Calculated properties

compound & space group & case & functional & remark & result & measured \\
\hline
Hg1 I1 Sb1 Te1 & No. 8 & (010) surface, 6.4-Å-thick slab & HISS & - & calculated smallest direct gap 1.733 eV & - \\
Cl6 Hf1 Rb2 & - & thin (10$\bar{1}$1)-oriented layer, film thickness ~12 Å, {111}-oriented with respect to the parent cubic axes, K in place of the outermost Rb & r²SCAN & doubtful: the cells may differ in a second way, such as a distortion that only some of them made, so their differences needn't come from the stated change & calculated smallest direct gap 4.816 eV & - \\
Mg1 Si2 Sr1 Zn2 & No. 164 & (11$\bar{2}$0) surface, 4.2-Å-thick slab & HSE & - & calculated smallest direct gap 0.468 eV & - \\
ordered Mg$_{0.2}$Cd$_{0.4}$Zn$_{0.4}$S & No. 8 & (010) surface, 3.9-Å-thick slab & HISS+SOC & - & calculated smallest direct gap 4.111 eV & - \\
O6 Sb1 Sr2 Y1 & No. 148 & - & rVV10 & - & calculated smallest direct gap 4.179 eV & - \\
F3 Ga1 & No. 167 & (10$\bar{1}$0) surface, 5.8-Å-thick slab & r²SCAN & - & calculated smallest direct gap 5.148 eV & bulk F3 Ga1 (R-3c): band gap 9.8 eV \\
As2 Cd1 & No. 92 & (001) surface, 20.6-Å-thick slab & HSE & - & calculated smallest direct gap 1.726 eV & - \\
GaAl4As2Sb3 & Cm & (010) surface, 6.3 Å film & GGA-PBEsol & doubtful: the gap is so narrow that the bands may be crossed or inverted & calculated smallest direct gap 0.291 eV & - \\
As2 Ga3 P1 & No. 5 & (100) surface, 5.9-Å-thick slab & GW (G₀W₀@r2SCAN) & - & calculated smallest direct gap 1.349 eV & - \\
Fr2 Nb1 Rb1 Te4 & No. 121 & (100) surface, 13.8-Å-thick slab & HSE & doubtful: the cells may differ in a second way, such as a distortion that only some of them made, so their differences needn't come from the stated change & calculated smallest direct gap 1.798 eV & - \\
ordered Cd$_{0.2}$Zn$_{0.8}$S$_{0.4}$Te$_{0.6}$ & No. 160 & (11$\bar{2}$0) surface, 6.2-Å-thick slab & PBEsol+D3(BJ) & - & calculated smallest direct gap 1.956 eV & - \\
Fr1 Hg1 Li1 Se2 & No. 119 & (100) surface, 4.4-Å-thick slab & HSE03 & - & calculated smallest direct gap 2.319 eV & - \\
orthorhombic CaZrO$_3$ & - & (001) surface, 11.1-Å-thick slab & HSE & - & calculated smallest direct gap 5.442 eV & - \\
ordered Ga$_{0.75}$Al$_{0.25}$P$_{0.75}$Sb$_{0.25}$ & No. 160 & (11$\bar{2}$0) surface, 4.0-Å-thick slab & mBEEF & - & calculated smallest direct gap 2.205 eV & - \\
ordered LiMg$_{0.5}$Zn$_{0.5}$N & No. 160 & (11$\bar{2}$0) surface, 5.2-Å-thick slab & GGA-PBEsol & - & calculated smallest direct gap 0.743 eV & - \\
Ge1 O8 Sr1 V2 & No. 12 & - & HSE & - & calculated smallest direct gap 5.081 eV & - \\
Ge3Si & P21/m & (010) surface, 11.8 Å film, hydrogen-capped & HSE & - & calculated smallest direct gap 1.737 eV; surface energy referenced to the bulk and molecular H$_2$ 0.245 J/m2 & - \\
As1 Ir1 Te1 & No. 29 & (010) surface, 12.3-Å-thick slab & HISS+SOC & - & calculated smallest direct gap 1.466 eV & - \\
Hf3 S2 Se1 Te3 & No. 146 & two-dimensional (2D) nanosheet, 2-layer & HSE06+D3(BJ) & - & calculated smallest direct gap 1.228 eV & - \\
orthorhombic CsO4I & Pnma & (001) surface, 21.6 Å film & SCAN+rVV10 & - & calculated smallest direct gap 3.321 eV & - \\
CdHgZnS3 & P21 & (100) surface, 6.0 Å film & HISS & - & calculated smallest direct gap 3.225 eV & - \\
As2 Cs4 Zn1 & No. 166 & - & r²SCAN & - & calculated smallest direct gap 1.313 eV & - \\
CdInPS & R3m & (11-20) surface, 8.3 Å film & HSE & - & calculated smallest direct gap 2.346 eV & - \\
SiTe2 & P21/c & - & GGA-PBEsol & - & calculated smallest direct gap 1.261 eV & - \\
InGa3P3Sb & P3m1 & (11-20) surface, 4.0 Å film & HSE & - & calculated smallest direct gap 2.479 eV & - \\
As2 Ba1 Mg1 Sr1 & No. 36 & (010) surface, 17.3-Å-thick slab & HISS+SOC & - & calculated smallest direct gap 1.575 eV & - \\
Ni1 Ru1 Sb2 Ti2 & No. 122 & - & r2SCAN+rVV10 & - & calculated smallest direct gap 0.706 eV & - \\
ordered Cd$_{0.75}$Hg$_{0.25}$S$_{0.5}$Se$_{0.5}$ & No. 160 & (11$\bar{2}$0) surface, 8.4-Å-thick slab & HSE12 & - & calculated smallest direct gap 2.398 eV & - \\
BaO & P63/mmc & (10-10) surface, 7.8 Å film & HSEsol & - & calculated smallest direct gap 2.807 eV & bulk BaO (NaCl type, Fm-3m): smallest direct gap 3.98 eV (single crystal, 2 K, direct gap at X point) \\
ordered In$_{0.75}$Ga$_{0.25}$N & No. 166 & - & HSE & - & calculated smallest direct gap 1.401 eV & - \\
ordered AlP$_{0.25}$As$_{0.75}$ & No. 156 & (11$\bar{2}$0) surface, 7.9-Å-thick slab & GGA-PBEsol & - & calculated smallest direct gap 1.663 eV & - \\
Bi1 In2 Sb1 & No. 122 & (110) surface, 4.7-Å-thick slab & r²SCAN & - & calculated smallest direct gap 1.455 eV & - \\